We ran DFT (PBE) on Ba2CaTi3O9 [P4/mmm] (+1.5% biaxial strain in (001), no Poisson relaxation) and found that its E_strained − E_unstrained is 6.524 meV per atom and its average in-plane stress (tensile positive) is 5.485 GPa.